DFT results

Q: What does DFT (r2SCAN) give for TiMoN in I-4m2?
A: The calculated band gap is 0.00 eV.

Task: estimate the DFT (PBE) result for a sheet of HfTiZr2Te8.
Answer: calculated band gap 0.00 eV

Task: estimate the hybrid DFT (HSE06) result for WTiO4 in Cmmm.
Answer: calculated band gap 0.00 eV

Task: estimate the r2SCAN+rVV10 result for LaLuAl2O6 in P4/mmm.
Answer: calculated band gap 3.72 eV

Q: What does DFT (PBE) give for In2Ag4Cl5Br in P3m1 (-1% biaxial strain in the (10-10) plane)?
A: The calculated band gap is 1.50 eV.

Q: What does GW (G₀W₀@PBE) give for Sc3AlN4 in Cmmm?
A: The calculated band gap is 1.16 eV.

Q: What does DFT (PBEsol) give for HfZr3O8 in Amm2 (-3% biaxial strain in the (001) plane)?
A: The calculated band gap is 4.27 eV.

Q: What does GW (G₀W₀@PBEsol) give for LiNbO2 (lithium niobite) in P63/mmc (+3% biaxial strain in the (0001) plane)?
A: The calculated band gap is 2.12 eV.

Task: estimate the HSEsol result for Ba3SrTa2O9 in P-3m1 (-1.6% biaxial strain in the (11-20) plane).
Answer: calculated band gap 4.86 eV

Task: estimate the DFT (PBEsol) result for a sheet of Hf3VSe8 (+0.8% biaxial strain in its plane) (remark: doubtful).
Answer: calculated band gap 0.00 eV

Task: estimate the hybrid DFT (HSE06) result for Zn2SeTe in P3m1.
Answer: calculated band gap 1.09 eV
When ZnSe0.5Te0.5 (alloy, F-43m) is measured, the band gap is 2.3 eV.

Task: estimate the DFT (PBE) result for Co2Ni2Ag in R-3m.
Answer: calculated band gap 0.00 eV